Crystal, Space group, Case, Method, Remark, Result
ScIn2Cu3O6, C2/m, "(010) surface, 9.8 Å film", DFT-PBEsol, -, surface energy 0.9 J/m²
monoclinic In4SSeTe2, Pm, -, PBE+D3(BJ), -, mean electron effective mass 0.08 electron masses
AlB2-type ScB2, P6/mmm, "(11-20) surface, 10.9 Å film", DFT-PBEsol, -, mean distance to the nearest neighbour 1.978 Å; distance between the film's outermost nuclei 9.540 Å; shortest distance between two atoms 1.626 Å
InGaSSe, R3m, "sheet, 1 layer", r2SCAN+D4, doubtful: it includes the strain energy of another functional's geometry, formation energy -0.7 eV per atom